Computed values

Compound  Symmetry  Case  Functional  Remark  Surface formation energy [J/m^2]  lab value
Ru$_{4}$Co$_{3}$ intermetallic  R-3m, rhombohedral  (11-20)-oriented surface, film thickness 5.2 Å  SevenNet-l3i5 (machine-learned potential)  -  3.19  -
HfWO4  Pmn21  (100) surface, 7.6 Å film  PET-MAD-S 1.6 (machine-learned potential)  -  1.58  -
silica (SiO$_{2}$)  Pna2$_{1}$, orthorhombic  (010)-oriented surface, film thickness 14.2 Å  SCAN  doubtful: it includes the strain energy of another functional's geometry  2.15  SiO2 (amorphous): mean surface energy 0.26 J/m² (296 K, total surface energy (enthalpy), heat of solution)
Ti2NbAl3  P-3m1  (10-10) surface, 7.8 Å film  DFT (PBE)  doubtful: it includes the strain energy of another functional's geometry  1.85  -
(110)-oriented Mg$_{2}$SO surface  P4/mmm, tetragonal  film thickness 19.4 Å  PBE+D3(BJ)  doubtful: it includes the strain energy of another functional's geometry  0.21  -
barium nickel sulfide BaNiS$_{2}$  P4/nmm, tetragonal  (100)-oriented surface, film thickness 8.7 Å  DFT (PBE)  doubtful: it includes the strain energy of another functional's geometry  0.57  -
(110)-oriented ordered Sc$_{0.8}$In$_{0.2}$N surface  I4/mmm, tetragonal  film thickness 4.6 Å  PET-OMat-S+D3(BJ) (machine-learned potential)  -  1.47  -
zinc-blende CdTe  F-43m  (110) surface, 13.8 Å film  DFT (PBE)  doubtful: it includes the strain energy of another functional's geometry  0.19  -